compound	case	functional	remark	result
hydroxyl-covered (0001) face of alpha-Al₂O₃ with 15.3 bridged OH groups/nm²	band of the Mo-Cl stretch of Cl bonded to Mo (the lower in wavenumber of 2 such; one mode per cell) at the reacting site after the step O-MoCl4* + H2O → O-MoCl3(OH)* + HCl (earlier: MoCl5 binds at O-H and loses Cl as HCl), 1.4 nm² supercell	r2SCAN+rVV10	the product may have lower forms	bond length averaged over the stretching bonds 2.341 Å; Cartesian interatomic force constant along the bond 9.7 eV/Å²
β-Si₃N₄(0001) surface terminated with 6.0 NH₂ and 6.0 NH per nm²	band of the Si-N stretch of NH2 bonded to Si (mixed with the motion of the slab's own bonds; 3 modes per cell) at the reacting site after the step N-H* + Hf(MeCp)2Me(OMe) → N-Hf(MeCp)2(OMe)* + CH4, 1.5 nm² supercell	PBEsol	the product may have lower forms	bond length averaged over the stretching bonds 1.727 Å
amorphous SiO₂ with 4.1 OH/nm²	band of the C-C stretch of CH3 bonded to C (mixed with the C-C stretch of CH2 bonded to C and Si; one mode per cell) at the reacting site after the step O-H* + O-Si(nPr)Cl2* → (O)2Si(nPr)Cl* + HCl (earlier: Si(nPr)Cl3 binds at O-H and loses Cl as HCl), 1.5 nm² supercell	rev-vdW-DF2	one small patch, and a learned potential made the glass; the product may have lower forms	bond length averaged over the stretching bonds 1.529 Å
uncovered (111) face of iridium	band of the antisymmetric C-H stretch of CH2 bonded to C and Ir (one mode per cell) at the reacting site after the step Ru(EtCp)2 → C14H17Ru* + H* (Ru(EtCp)2 dissociates at a C-H bond of an ethyl's CH3), 1.0 nm² supercell	rev-vdW-DF2	the product may have lower forms	bond length averaged over the stretching bonds 1.105 Å
hydroxylated tetragonal SrTiO3(001), SrO-ended, with 3.3 OH that bridge two Sr and 3.3 lattice OH per nm²	band of the Ti-O stretch of OH bonded to two Sr and Ti (mixed with the symmetric Sr-O stretch of OH bonded to two Sr and Ti; skeletal bend at OH bonded to two Sr and Ti; 3 modes per cell), 1.2 nm² supercell	rev-vdW-DF2	the real surface's full reconstruction is left out	bond length averaged over the stretching bonds 2.105 Å
AlN(10-10), with one OH on each top Al and one H on each top N	band of the symmetric Si-C stretch of CH3 bonded to Si (one mode per cell) at the reacting site after the step O-H* + SiMe3(NMe2) → O-SiMe3* + HNMe2, 0.9 nm² cell	PBEsol	the product may have lower forms	bond length averaged over the stretching bonds 1.873 Å
uncovered (110) face of molybdenum	band of the antisymmetric Si-F stretch of F bonded to Mo and Si (one mode per cell) at the reacting site before the step F* + SiF3* → SiF4 (earlier: SiF4 dissociates at its bond to F), 1.1 nm² supercell	r2SCAN+rVV10	-	bond length averaged over the stretching bonds 1.659 Å; Cartesian interatomic force constant along the bond 18.2 eV/Å²
uncovered (111) face of silver	band of the symmetric C-H stretch of CH3 bonded to N (2 modes per cell) at the reacting site after the step SiMe3(NMe2) → SiMe3* + NMe2*, 1.2 nm² supercell	rev-vdW-DF2	the product may have lower forms	bond length averaged over the stretching bonds 1.110 Å